DFT results

TaPdP$_2$ (Pnma, No. 62) was studied in r2SCAN, where its V/N equals 15.0 Å³/atom. Within r²SCAN+U, TlCdCrF$_6$ (Imma, No. 74) is found to have an absolute local spin moment on Cr including SOC of 2.39 Bohr magnetons. elpasolite Cs2NaBiF6 (Fm-3m) was studied in HSE06, where its calculated minimum direct energy gap equals 6.68 eV, its calculated band gap with SOC equals 5.21 eV and its calculated lowest direct bandgap including spin-orbit interaction equals 5.58 eV. Cs2LiLuAs2 (Ibam) was studied in r²SCAN + SOC, where its spin splitting of the valence band equals 0.00 meV, its spin-splitting parameter α of the valence band equals 0.00 eV Å, its conduction-band spin splitting Δ$_c$ equals 0.00 meV and its conduction-band spin-splitting constant α equals 0.00 eV Å. PtBi2Te (R-3m) was studied in r²SCAN+rVV10, where its N(E$_F$) including spin-orbit coupling equals 0.47 per eV per atom. TaFeRuGe (F-43m) was studied in r2SCAN, where its R at λ = 450 nm equals 48 %, its R at λ = 550 nm equals 47 %, its R at λ = 633 nm equals 49 % and its R at λ = 650 nm equals 48 %. Within r2SCAN, Ba$_2$Au$_3$InGa$_4$ (P$\bar{4}$m2, No. 115) is found to have a V/N of 23.4 Å³/atom. NaHoP$_2$O$_7$ (P2$_1$/c, No. 14) was studied in r²SCAN shifted to the HSE06 gap (remark: 4f levels left out), where its direct absorption onset at α = 1 μm⁻¹ equals 8.29 eV, its calculated onset energy in excess of the band gap E$_g$ equals 0.96 eV, its direct absorption onset at α = 10 μm⁻¹ equals 8.62 eV, its coefficient of direct absorption for 589 nm light equals 0.00 per μm and its theoretical maximum power conversion efficiency of a 0.5 μm thick solar cell from direct absorption equals 0.0 %. Within r2SCAN, ZrTiZnIn (P4mm) is found to have a V/N of 18.8 Å³/atom. Within r2SCAN, LaPt$_2$GaAl (I$\bar{4}$m2, No. 119) is found to have a N_5d(E$_F$) of La in states/(eV·La atom) of 0.79, a N_4f(E$_F$) of La in states/(eV·La atom) of 0.13, a N_5d(E$_F$) of Pt in states/(eV·Pt atom) of 0.28, a N_4s(E$_F$) of Ga in states/(eV·Ga atom) of 0.059, a N_4p(E$_F$) of Ga in states/(eV·Ga atom) of 0.58 and a N_3p(E$_F$) of Al in states/(eV·Al atom) of 0.54. Y$_2$IrPtIn$_4$ (Amm2, No. 38) was studied in r2SCAN, where its C44 equals 32.5 GPa, its C55 equals 51.6 GPa and its C66 equals 77.0 GPa. Within r2SCAN, Ca$_6$Si$_2$Bi (Immm, No. 71) is found to have a Re(ε) at 633 nm of 7.4 and an imaginary part of the relative permittivity at 633 nm of 12. Within r2SCAN, KPuO$_3$Cl (P2$_1$/m, No. 11) is found to have a conduction-band density-of-states effective mass of 19 m0, a CB effective density of states at 300 K of 2.1e+21 per cm³, an energy separation to the next conduction band of the same spin of 0.04 eV, an effective hole mass of 17 m0, a DOS effective mass m*$_{DOS}$ (holes) of 15 m0 and a hole effective density of states (Nv) at 300 K of 1.5e+21 per cm³. YNiGa2Al4 (P4/mmm) was studied in r2SCAN, where its unscreened free-electron (Drude) plasma energy equals 4.55 eV, its smallest principal value of unscreened ħω_p equals 4.42 eV, its lowest-energy plasmon equals 15.17 eV, its opaque-surface solar absorptance α$_{sol}$ equals 42 %, its light transmittance τ$_v$ of a 10 nm layer equals 20 % and its energy width ΔE of the hyperbolic window equals 0.00 eV. Within r²SCAN+rVV10, C$_{20}$H$_{30}$N$_4$O$_{10}$ (P$\bar{1}$, No. 2) is found to have a formation energy per atom of -0.46 eV atom⁻¹. Within r²SCAN+rVV10, rocksalt ScBi (Fm$\bar{3}$m, No. 225) is found to have a N_3d(E$_F$) of Sc in states/(eV·Sc atom) of 0.22, a N_6s(E$_F$) of Bi in states/(eV·Bi atom) of 0.001 and a N_6p(E$_F$) of Bi in states/(eV·Bi atom) of 0.076. Within r2SCAN, LaPd$_2$Si (Cmcm, No. 63) is found to have a formation energy per atom of -0.95 eV atom⁻¹. Within r²SCAN+rVV10, Sc(OH)Br$_2$·5H$_2$O (P$\bar{1}$, No. 2) is found to have a C44 of 13.4 GPa, a C55 of 11.5 GPa, a C66 of 6.9 GPa, a C14 of 0.9 GPa, a C15 of -3.9 GPa and a C16 of -4.0 GPa. Within r2SCAN, BaEuCu$_2$S$_2$F$_2$ (P4mm, No. 99) is found to have a net spin moment of 0.88 μB/atom. Within r2SCAN, Ga$_2$AlSn (R$\bar{3}$m, No. 166) is found to have a C11 of 75.7 GPa, a C12 of 46.3 GPa, a C13 of 39.5 GPa, a C33 of 126 GPa, a C44 of 30.6 GPa and a C14 of 0.9 GPa. Within r2SCAN, Ti$_2$TlC (P6$_3$/mmc, No. 194) is found to have an avg. Bader vol. (Ti) of 10.1 Å³, an avg. Bader vol. (Tl) of 26.7 Å³ and an avg. Bader vol. (C) of 14.1 Å³. Within r2SCAN, ordered Hf$_{0.5}$Ti$_{0.5}$In (P4/mmm, No. 123) is found to have a net spin moment of 0.00 μB/atom. Within r²SCAN+rVV10, Sc$_3$Bi$_2$Te (C2/m, No. 12) is found to have a 3d-projected electron count per Sc site in the occupied bands of 1.8, a scandium 3d band centre (filled states only, Fermi level at zero) of -2.67 eV, a 6s-projected electron count per Bi site in the occupied bands of 1.7, a bismuth 6s band centre (filled states only, Fermi level at zero) of -11.53 eV, a 6p-projected electron count per Bi site in the occupied bands of 4.0 and a bismuth 6p band centre (filled states only, Fermi level at zero) of -2.99 eV. La$_2$Ni$_4$GaSn$_3$ (P$\bar{4}$m2, No. 115) was studied in r2SCAN, where its avg. Bader vol. (La) equals 22.1 Å³, its avg. Bader vol. (Ni) equals 16.6 Å³, its avg. Bader vol. (Ga) equals 17.9 Å³ and its avg. Bader vol. (Sn) equals 22.6 Å³.